Simulation summary

Calculations on Ti2FeIr2PdAl2 (P-4m2) with r2SCAN (remark: without LO-TO splitting) yield a highest optical phonon frequency at Γ of 356 1/cm.

Calculations on Sc2S2Se (Immm) with r2SCAN (remark: without LO-TO splitting) yield a highest optical phonon frequency at Γ of 327 1/cm.

Calculations on Ag5Al (P4/mmm) (at 6 GPa) with HSE06 (remark: without LO-TO splitting) yield a highest optical phonon frequency at Γ of 260 1/cm.

Calculations on ordered Hf0.25Zr0.5Ti0.25O2 (Pm) (biaxially strained by +1% in the (001) plane) with r2SCAN (remark: without LO-TO splitting) yield a highest optical phonon frequency at Γ of 966 1/cm.

Calculations on SrLa2InN (P4/mmm) with PBEsol (remark: without LO-TO splitting) yield a highest optical phonon frequency at Γ of 272 1/cm.

With r2SCAN+D3(BJ), we obtain for ordered Mg0.5Zn0.5PbBr4 (C2/m) (remark: without LO-TO splitting) a highest optical phonon frequency at Γ of 226 1/cm.

Calculations on hcp elemental lead (P63/mmc) (C2/m starting geometry) with PET-OMAD-S (machine-learned potential) (remark: without LO-TO splitting) yield a highest optical phonon frequency at Γ of 61 1/cm.

With EAM (force field), we obtain for Zr2TiAg (P42/mmc) (remark: without LO-TO splitting) a highest optical phonon frequency at Γ of 335 1/cm.